Computed values

At the B3LYP-D4/C-PCM level, the intermediate in the aqueous cleavage of the Si-Si bond of Si(OH)3-SiH3 (a cluster model of silicon) by HF (3 further explicit waters, etchant at 1 mol/L, associative path; at this point: adduct) shows a Si-Si bond distance (bond to the leaving group) of 2.355 Å, a new-bond length d(Si–F) of 1.766 Å and an angle between the newly formed bond and the leaving-group bond of 87 deg.